DFT results

The reaction Si-O + CH3OH → Si-OCH3 + H-O of one molecule with one Si-O bond in organosilica glass (SiCOH) with Si:CH3 = 3:2 (model composition Si₂₇C₁₈O₄₅H₅₄) (lowest found in a search over such bonds) was studied in r²SCAN+rVV10 (remark: this method missed its lab check on reaction energies; the glass is a bond-switching model), where its reaction energy (from the free gas and the empty glass, negative if favourable) equals -0.57 eV.